| compound | space group | system | theory | result |
|---|---|---|---|---|
| RuNb$_{7}$ | I4/mmm | neutral $\mathrm{V_{Nb}}$ center (site 3 of 3), 32-atom simulation cell, Nb-rich chemical potentials | DFT-PBEsol | E$_{form}$ 3.52 eV |
| AlV$_{2}$ScO$_{6}$ | R3 | neutral $\mathrm{Sc_{Al}}$ center, 40 atoms/cell | DFT-r2SCAN | cell spin magnetic moment 16 μ_B; highest spin magnetic moment among all atomic sites 1.677 μ_B |